GaB₂NP₂ (P3m1)
functional: AM05
formation energy: -0.52 eV per atom

Ag₂SnSb (Fm-3m)
functional: MACE-MPA-0 (machine-learned potential)
formation energy: 0.12 eV per atom